Q: What does HSE06 (CP2K, on a learned potential's structure) give for Bi hopping along Si⁰-Si³⁺-O at a Si(001)/SiO2 interface, model A (entry 1: Si-Si 2.39 Å, Si-O-Si 118°)?
A: The energy change ΔE of the diffusion jump is 0.396 eV and the activation barrier Ea for the diffusion jump is 0.396 eV.

Task: estimate the B3LYP-D4 (Psi4) result for an isolated H2(H3SiO)Si–OSiH3 molecule.
Answer: BDE(Si–O) 5.604 eV and ΔE_rxn (with CF radical) -1.616 eV

Q: What does PET-MAD (a learned potential) give for sulfur diffusion along the Si³⁺–O–Si⁴⁺ bridge (no. 12, bond angle 140°) in SiO2/Si(001) interface model A?
A: The energy change ΔE of the diffusion jump is 0.0966 eV and the activation barrier Ea for the diffusion jump is 1.76 eV.

Task: estimate the PET-MAD (a learned potential) result for the molybdenum Σ5(310) boundary with an interstitial sulfur impurity at site #1.
Answer: ΔE_seg per defect -2.58 eV, grain boundary energy -0.993 J m⁻² and excess volume per unit grain boundary area 0.748 angstrom